formula	symmetry	system	method	result
alpha-Sr2VO4	I4/mmm	(001) surface, 6.4 Å film	PBE	N(E) within ~0.2 eV of EF 0.409 states/eV per atom; electron spin polarization in an energy window around EF 84.43 %; maximum local spin moment 0.707 μB
Sb4As3Br3	C2/m, #12	-	LDA	N(E) within ~0.2 eV of EF 0.150 states/eV per atom
CuNiSeTe	R3m, #160	(11-20) surface plane, film thickness 5.5 Å	PBEsol	N(E) within ~0.2 eV of EF 0.576 states/eV per atom
FeRh	-	(110) film, about 10 Å thick, with Zr for the outermost Fe	LDA	N(E) within ~0.2 eV of EF 1.059 states/eV per atom; electron spin polarization in an energy window around EF -42.28 %; maximum local spin moment 3.098 μB